DFT (r2SCAN) predicts that MgCdGe2P3As [P1] (+1.5% uniaxial strain along [010]) has a lowest zone-centre optic mode frequency (negative when imaginary) of 74.38 cm-1, a mean electronic dielectric constant ε∞ of 10.03 and a directionally averaged long-wavelength refractive index of 3.167. SevenNet-l3i5 (machine-learned potential) predicts that CuZn5 [R32, No. 155] (remark: doubtful: it relaxed to a cell whose proportions differ from the given one's by over 8%) has a lowest zone-centre optic mode frequency (negative when imaginary) of 61.98 cm-1. DFT (r2SCAN) predicts that V2Ni [Fmmm, No. 69] ((010) plane strained biaxially by +1%) has a lowest zone-centre optic mode frequency (negative when imaginary) of 146.0 cm-1. HSEsol gives ZrNi2P2 [I4/mmm] a lowest zone-centre optic mode frequency (negative when imaginary) of 163.6 cm-1. DFT (LDA) gives RaAlO6I [P312, No. 149] a lowest zone-centre optic mode frequency (negative when imaginary) of 84.19 cm-1, a mean electronic dielectric constant ε∞ of 3.404, a directionally averaged long-wavelength refractive index of 1.845 and a birefringence n∥ − n⊥ relative to the optic axis of -0.062. BEEF-vdW predicts that KLaSn2O6 [Imm2, No. 44] has a lowest zone-centre optic mode frequency (negative when imaginary) of -94.16 cm-1. DFT (r2SCAN) predicts that Cu3Rh4Ge2 [P-3m1, No. 164] has a lowest zone-centre optic mode frequency (negative when imaginary) of 95.38 cm-1. HSE06+D3(BJ) gives SiSTe [R-3m, No. 166] ((0001) plane strained biaxially by +0.75%) a lowest zone-centre optic mode frequency (negative when imaginary) of 30.98 cm-1. SG4 predicts that Mg2Si [Fm-3m] (at 6 GPa) has a lowest zone-centre optic mode frequency (negative when imaginary) of 292.5 cm-1. PET-OMat-S (machine-learned potential) gives BaAgAl2 [R-3m] a lowest zone-centre optic mode frequency (negative when imaginary) of 64.57 cm-1. GFN1-xTB (tight binding) gives 3R-MoS2 [R3m] (at 1 GPa) (remark: doubtful: it relaxed to a cell whose proportions differ from the given one's by over 8%) a lowest zone-centre optic mode frequency (negative when imaginary) of 242.3 cm-1. DFT-PBEsol gives K2CaCdSb2 [P-4m2] (+2.4% uniaxial strain along [100], other dimensions held) a lowest zone-centre optic mode frequency (negative when imaginary) of 69.31 cm-1. rVV10 gives YBiO2I2 [P4mm, No. 99] (+3% (001) biaxial strain, out-of-plane dimension fixed) a lowest zone-centre optic mode frequency (negative when imaginary) of 26.97 cm-1. WC predicts that In3GaSb4 [Pmm2, No. 25] has a lowest zone-centre optic mode frequency (negative when imaginary) of 34.92 cm-1. HSE06+D3(BJ) predicts that In3GaSe3S [Cm, No. 8] (uniaxial [001] strain of +1.5%) has a lowest zone-centre optic mode frequency (negative when imaginary) of 45.03 cm-1. DFT-PBEsol predicts that WAl3 [P4/mmm, No. 123] has a lowest zone-centre optic mode frequency (negative when imaginary) of 87.87 cm-1.